tetragonal MgScPt in I4mm, #107 | PET-OMat-S (machine-learned potential) | elastic constant C44 44.45 GPa | Poisson's ratio (Hill average) 0.303 | longitudinal speed of sound in a polycrystal 4.020 km/s | transverse speed of sound in a polycrystal 2.137 km/s | elastic Debye temperature 266.7 K
trigonal La4Sb2S3 in P-3m1, #164 | PET-OMAD-S+D3(BJ) (machine-learned potential) | elastic constant C44 42.10 GPa | Poisson's ratio (Hill average) 0.329
trigonal CrCdGaF6 in P312, #149 | SevenNet-l3i5 (machine-learned potential) | elastic constant C44 9.79 GPa | Poisson's ratio (Hill average) 0.359 | longitudinal speed of sound in a polycrystal 3.293 km/s | transverse speed of sound in a polycrystal 1.543 km/s | elastic Debye temperature 204.3 K
rhombohedral SnHgS2 in R-3m, #166 | PBEsol | elastic constant C44 4.94 GPa | Poisson's ratio (Hill average) 0.278
tetragonal La2YCd in P4/mmm, #123 | PET-OMAD-S (machine-learned potential) | elastic constant C44 19.66 GPa | Poisson's ratio (Hill average) 0.305 | longitudinal speed of sound in a polycrystal 3.035 km/s | transverse speed of sound in a polycrystal 1.608 km/s | elastic Debye temperature 173.7 K
2H-SiC in P63mc, #186, starting from the wurtzite structure | PET-OMAD-S (machine-learned potential) | elastic constant C44 155.6 GPa | energy relative to the P63mc structure 2.89 meV/atom | Poisson's ratio (Hill average) 0.161 | Vickers hardness (empirical estimate) 28.11 GPa | longitudinal speed of sound in a polycrystal 11.97 km/s | transverse speed of sound in a polycrystal 7.610 km/s; vs observed: SiC (hexagonal, P63mc): Vickers hardness 2500 kgf/mm², or 24.52 GPa (load 50-1000 g); SiC (phase not stated): Poisson's ratio 0.17 (single crystal), longitudinal speed of sound 11400 m/s, transverse speed of sound 7.64 km/s (ceramic, density 3.1 g/cm3, acoustic microscopy pulse echo)
MgTaPd6 in P4/mmm | PET-OMAD-S (machine-learned potential) | elastic constant C44 98.66 GPa | Poisson's ratio (Hill average) 0.302 | longitudinal speed of sound in a polycrystal 4.861 km/s | transverse speed of sound in a polycrystal 2.588 km/s | elastic Debye temperature 349.8 K
tetragonal Cd2GeSiSb4 in I-4, #82 | PBEsol | elastic constant C44 30.38 GPa | Poisson's ratio (Hill average) 0.299 | longitudinal speed of sound in a polycrystal 3.780 km/s | transverse speed of sound in a polycrystal 2.025 km/s | elastic Debye temperature 215.8 K
InYSn2 in P4/mmm | PET-MAD-S 1.6 (machine-learned potential) | elastic constant C44 23.62 GPa | Poisson's ratio (Hill average) 0.364 | longitudinal speed of sound in a polycrystal 3.201 km/s | transverse speed of sound in a polycrystal 1.481 km/s | elastic Debye temperature 168.8 K
tetragonal ZrNi2B2 in I4/mmm, #139 | SevenNet-l3i5 (machine-learned potential) | elastic constant C44 105.2 GPa | Poisson's ratio (Hill average) 0.300 | longitudinal speed of sound in a polycrystal 6.903 km/s | transverse speed of sound in a polycrystal 3.689 km/s | elastic Debye temperature 559.2 K
Cd2In2O5 in R3m | MACE-MPA-0 (machine-learned potential) | elastic constant C44 23.86 GPa | Poisson's ratio (Hill average) 0.396 | longitudinal speed of sound in a polycrystal 4.853 km/s | transverse speed of sound in a polycrystal 2.015 km/s | elastic Debye temperature 273.2 K
RbSr2O6At in R-3 | PET-MAD-S 1.6 (machine-learned potential) | elastic constant C44 15.98 GPa | Poisson's ratio (Hill average) 0.325 | longitudinal speed of sound in a polycrystal 3.681 km/s | transverse speed of sound in a polycrystal 1.873 km/s | elastic Debye temperature 239.2 K
rhombohedral Li2MgZnN2 in R3m, #160 | PET-OMat-S (machine-learned potential) | elastic constant C44 97.26 GPa | Poisson's ratio (Hill average) 0.199 | longitudinal speed of sound in a polycrystal 7.698 km/s | transverse speed of sound in a polycrystal 4.718 km/s | elastic Debye temperature 715.0 K
tetragonal LaIrAl6 in P4/mmm, #123 | PET-MAD-S 1.6 (machine-learned potential) | elastic constant C44 63.46 GPa | Poisson's ratio (Hill average) 0.246 | longitudinal speed of sound in a polycrystal 5.685 km/s | transverse speed of sound in a polycrystal 3.301 km/s | elastic Debye temperature 406.2 K
cubic NbOsSb in F-43m, #216 | HSE06 | elastic constant C44 87.74 GPa | Poisson's ratio (Hill average) 0.317 | longitudinal speed of sound in a polycrystal 5.323 km/s | transverse speed of sound in a polycrystal 2.756 km/s | elastic Debye temperature 341.1 K
tetragonal V2Co3Al in P4/mmm, #123 | PET-OMat-S (machine-learned potential) | elastic constant C44 111.9 GPa | Poisson's ratio (Hill average) 0.283 | longitudinal speed of sound in a polycrystal 6.566 km/s | transverse speed of sound in a polycrystal 3.612 km/s | elastic Debye temperature 523.0 K
tetragonal Al5PAs4 in I-4m2, #119 | PET-OMAD-S (machine-learned potential) | elastic constant C44 48.73 GPa | Poisson's ratio (Hill average) 0.276 | Vickers hardness (empirical estimate) 5.596 GPa | longitudinal speed of sound in a polycrystal 5.885 km/s | transverse speed of sound in a polycrystal 3.275 km/s | elastic Debye temperature 385.3 K
rhombohedral BaTiO3 | PET-OMAD-S (machine-learned potential) | elastic constant C44 39.32 GPa | Poisson's ratio (Hill average) 0.302 | longitudinal speed of sound in a polycrystal 5.511 km/s | transverse speed of sound in a polycrystal 2.933 km/s | elastic Debye temperature 417.3 K; vs observed: BaTiO3 (P4mm): longitudinal speed of sound 5470 m/s (298 K, poled ceramic, along poling axis, constant D (piezoelectrically stiffened)), transverse speed of sound 3.03 km/s (293 K, sample density 5.5 g/cm3); BaTiO3 (tetragonal, P4mm): Poisson's ratio 0.332 (polycrystal, 293 K)
tetragonal In5GaSb6 in P-4m2, #115 | PET-MAD-S 1.6 (machine-learned potential) | elastic constant C44 30.39 GPa | Poisson's ratio (Hill average) 0.279 | Vickers hardness (empirical estimate) 3.442 GPa | longitudinal speed of sound in a polycrystal 3.643 km/s | transverse speed of sound in a polycrystal 2.017 km/s | elastic Debye temperature 206.6 K
LaCa4Mg in P4/mmm | SevenNet-0 (machine-learned potential) | elastic constant C44 9.36 GPa | Poisson's ratio (Hill average) 0.327 | longitudinal speed of sound in a polycrystal 3.495 km/s | transverse speed of sound in a polycrystal 1.772 km/s | elastic Debye temperature 175.7 K
tetragonal NaZnAsO4 in I-4, #82 | SevenNet-l3i5 (machine-learned potential) | elastic constant C44 26.63 GPa | Poisson's ratio (Hill average) 0.306 | longitudinal speed of sound in a polycrystal 4.093 km/s | transverse speed of sound in a polycrystal 2.162 km/s | elastic Debye temperature 290.2 K
trigonal BaMgBiH in P3m1, #156 | MACE-MPA-0 (machine-learned potential) | elastic constant C44 23.71 GPa | Poisson's ratio (Hill average) 0.230 | longitudinal speed of sound in a polycrystal 3.098 km/s | transverse speed of sound in a polycrystal 1.834 km/s | elastic Debye temperature 200.6 K
tetragonal In4Bi3Se in I-42m, #121 | SevenNet-0 (machine-learned potential) | elastic constant C44 9.07 GPa | highest zone-centre vibration of the computed cell 135.2 cm⁻¹ | Poisson's ratio (Hill average) 0.387 | longitudinal speed of sound in a polycrystal 2.621 km/s | transverse speed of sound in a polycrystal 1.126 km/s | elastic Debye temperature 112.3 K
tetragonal TaNbIn in I4mm, #107 | PET-OMat-S (machine-learned potential) | elastic constant C44 84.35 GPa | Poisson's ratio (Hill average) 0.302 | longitudinal speed of sound in a polycrystal 4.447 km/s | transverse speed of sound in a polycrystal 2.369 km/s | elastic Debye temperature 293.0 K